First-principles data

With DFT-r2SCAN, we obtain for Hf6Bi2P (P-62m) a mass per unit volume of 13.23 g/cc, an average nearest-neighbor distance of 2.765 Å, a lattice constant a of 7.624 Å, a lattice parameter c of 3.789 Å and an average Hf-site bond length (first coordination sphere) of 2.981 Å.